Computed values

crystal  space group  method  remark  result
Ni(111)/Zr-terminated SrZrO3(010) interface  -  r2SCAN+rVV10 with HSE06 band edges  -  electron Schottky barrier 2.18 eV
ZrN(100) (Fm-3m)/IrF3(01-12) (R-3c) interface  -  r2SCAN+rVV10 with HSE06 band edges  this method failed a lab check: a barrier's change between two metals on one substrate  electron Schottky barrier 2.22 eV; hole Schottky barrier 1.01 eV
Ru4Si3(010) (Pnma)/Pd2B(101) (Pnnm)  -  r2SCAN+rVV10  -  W_sep 3.59 J m⁻²; minimum interfacial distance 2.11 Å; ΔΦ (Ru4Si3 relative to Pd2B) -0.346 eV
SiGe(110) (F-43m)/InSb(110) (F-43m)  -  r2SCAN+rVV10  -  W_sep 1.44 J m⁻²; minimum interfacial distance 2.55 Å; interface dipole potential step ΔV 0.836 eV
Fdd2 Y3Ge5(010) on Pnma TiSi(001)  -  r2SCAN+rVV10  -  W_sep 1.83 J m⁻²; minimum interfacial distance 2.42 Å; ΔΦ (Y3Ge5 relative to TiSi) -0.361 eV
Ga2O3(100) (C2/m) on top of NiO(100) (Fm-3m)  -  r2SCAN+rVV10 with HSE06 band edges  -  Ev(Ga2O3) - Ev(NiO) -1.71 eV; Ec(Ga2O3) - Ec(NiO) -2.17 eV
orthorhombic Ga2Mg3Y  Immm, No. 71  r2SCAN  -  shear modulus 36 GPa; modulus of elasticity in tension 89 GPa
Zn(0001) (P63/mmc)/La2SiO5(010) (P21/c)  -  r2SCAN+rVV10  this method failed a lab check: work of separation  W_sep 0.682 J m⁻²
a-Al0.5Si0.5O1.07N0.46/GaN insulator-semiconductor interface  -  r2SCAN with hybrid band edges  a learned potential made the glass  Ev(GaN) - Ev(Al0.5Si0.5O1.07N0.46) 0.423 eV
I-4 InPS4(100) on C2/c CaAl4O7(100)  -  r2SCAN+rVV10  -  W_sep 0.604 J m⁻²; minimum interfacial distance 2.11 Å; interface dipole potential step ΔV 1.20 eV
PbO on WS2  -  HSE06 with r2SCAN's spin-orbit shift  -  calculated energy gap of WS2 2.04 eV; calculated energy gap of PbO 3.56 eV
Cu2CdGeTe4(001) (I-42m)/ZnTe(100) (F-43m)  -  r2SCAN+rVV10  -  W_sep 0.932 J m⁻²; minimum interfacial distance 2.55 Å; interface dipole potential step ΔV -0.548 eV
ThNiSn(110) (F-43m) on top of Sb2Se3(100) (Pnma)  -  r2SCAN+rVV10 with HSE06 band edges  -  Ev(ThNiSn) - Ev(Sb2Se3) 0.788 eV; Ec(ThNiSn) - Ec(Sb2Se3) -0.321 eV
Fm-3m Al(111) on Fm-3m ScB12(110), fit 4  -  r2SCAN+rVV10  -  W_sep 2.57 J m⁻²; minimum interfacial distance 2.14 Å; ΔΦ (Al relative to ScB12) -1.19 eV
amorphous Al0.9In0.1O1.5 on GaN  -  r2SCAN with hybrid band edges  a learned potential made the glass  Ev(GaN) - Ev(Al0.9In0.1O1.5) 1.54 eV
HfSeS on BiOBr  -  HSE06 with r2SCAN's spin-orbit shift  -  calculated energy gap of BiOBr 3.08 eV; calculated energy gap of HfSeS 1.41 eV
MoP(0001) (P-6m2)/Sr3P2O8(0001) (R-3m) interface  -  r2SCAN+rVV10 with HSE06 band edges  this method failed a lab check: a barrier's change between two metals on one substrate  electron Schottky barrier 2.78 eV; hole Schottky barrier 4.75 eV
CuS(0001) (P63/mmc)/BeSe(111)A (F-43m)  -  r2SCAN+rVV10  -  minimum interfacial distance 2.40 Å
SnO2(100) (P42/mnm)/SmSI(0001) (R-3m)  -  r2SCAN+rVV10  -  W_sep 0.197 J m⁻²; minimum interfacial distance 3.09 Å; interface dipole potential step ΔV 0.289 eV
Y2S3(10-1) (P21/m) on top of Ag2ZnSiS4(010) (Pc)  -  r2SCAN+rVV10 with HSE06 band edges  -  Ev(Y2S3) - Ev(Ag2ZnSiS4) 0.709 eV; Ec(Y2S3) - Ec(Ag2ZnSiS4) 0.0713 eV
ZrSi2(010) (Cmcm)/BAs(110) (F-43m)  -  r2SCAN+rVV10  -  minimum interfacial distance 2.30 Å; interface dipole potential step ΔV -1.79 eV
PtS2(0001) (P-3m1) on top of MgO(100) (Fm-3m)  -  r2SCAN+rVV10 with HSE06 band edges  -  Ev(PtS2) - Ev(MgO) 0.579 eV; Ec(PtS2) - Ec(MgO) -4.91 eV
film of AlRu on a-Al2O3  -  r2SCAN  a learned potential made the glass  work function of the separated electrode 4.15 eV; unrelaxed interfacial separation energy per unit area 1.89 J m⁻²
Pd7Au3  C2/m  r2SCAN  -  work of adhesion to MgO(001) (r2SCAN) 1.13 J m⁻²